| Crystal | Space group | Theory | Result |
|---|---|---|---|
| Y4Pt3Sn | Pmm2 | r²SCAN | reflectance (450 nm) 46 %; reflectance (550 nm) 45 %; reflectance (633 nm) 49 %; reflectance (650 nm) 51 % |
| Fe₄As₃ | C2/m | r²SCAN | electrons per atom (filled shells, Fe 3d) 6.7; band centre from the Fermi level (filled shells, Fe 3d) -2.98 eV; electrons per atom (filled shells, As 4s) 1.7; band centre from the Fermi level (filled shells, As 4s) -11.93 eV; electrons per atom (filled shells, As 4p) 3.8; band centre from the Fermi level (filled shells, As 4p) -4.30 eV |
| Sc₂BaS₄ | Pnma | r2SCAN shifted to the HSE06 gap | refractive index at long wavelengths 2.49; electronic permittivity 6.22; refractive index at 589 nm 2.68; birefringence at long wavelengths 0.073; birefringence at 589 nm 0.104; onset of direct absorption at 1 per μm 2.88 eV |
| MoNb₂Mg₂O₈ | C2/c | r2SCAN+U | mean Bader charge (Mg) 1.75 e; mean Bader charge (Nb) 2.67 e; mean Bader charge (Mo) 2.02 e; mean Bader charge (O) -1.36 e |